Calculated properties

When CrFe5Pd2 (space group I4/mmm) (on the lattice of CrFe5Cu2) is calculated with PBEsol (remark: doubtful), the magnetic moment per atom is 0.78 μ_B/atom.
When tetragonal CrN (space group #139) ([100] axis strained uniaxially by -2%) is calculated with TASK, the magnetic moment per atom is 0.00 μ_B/atom.
When FrCrF6 (space group R-3m) (spins alternating (10-11) planes) is calculated with HSE06, the magnetic moment per atom is 0.00 μ_B/atom.
When cubic Mn6FeInO2 (space group #225) (under biaxial strain of -2.4% in the (001) plane) is calculated with HSE06, the magnetic moment per atom is 2.69 μ_B/atom.
When TlCdCrI6 (space group P312) is calculated with sX-LDA, the magnetic moment per atom is 0.33 μ_B/atom.
We ran r²SCAN+rVV10 on tetragonal Mn2Co4AlGe (space group #123) ([001] axis strained uniaxially by +3%) and found that its magnetic moment per atom is 1.14 μ_B/atom.
When IrPt4Ni3 (space group I4/mmm) is calculated with r2SCAN, the magnetic moment per atom is 0.47 μ_B/atom.
When CuAl2-type FeSn2 (+4.5% shear deformation between [100] and [001]) is calculated with r²SCAN+SOC, the magnetic moment per atom is 0.61 μ_B/atom.
We ran r2SCAN on beta-Mn2V2O7 (space group #12) (-2.4% (001) biaxial strain, out-of-plane dimension fixed) and found that its magnetic moment per atom is 0.91 μ_B/atom.
When rutile VO2 (space group #136) ([110] axis strained uniaxially by +1.5%) is calculated with PBEsol, the magnetic moment per atom is 0.33 μ_B/atom.
When monoclinic MnAu3Ga (space group #11) (ferromagnetic (010) planes stacked antiferromagnetically) is calculated with PBEsol, the magnetic moment per atom is 0.00 μ_B/atom.
We ran HSE06 on orthorhombic SrCuCrS3 (space group #63) (uud state) and found that its magnetic moment per atom is 0.17 μ_B/atom.
We ran HSE06 on orthorhombic AgMnTiS4 (space group #74) and found that its magnetic moment per atom is 0.00 μ_B/atom.
When Fe0.7Co0.3 (alloy, bcc, Im-3m) is measured, the saturation moment per atom is 2.45 μB. We ran r2SCAN on trigonal Fe7Co3 (space group #156) and found that its magnetic moment per atom is 2.41 μ_B/atom.
We ran LDA on monoclinic MnGeCl4 (space group #12) and found that its magnetic moment per atom is 0.83 μ_B/atom.
When hexagonal TiW2CrN4 (space group #187) is calculated with r2SCAN (remark: doubtful), the magnetic moment per atom is 0.26 μ_B/atom.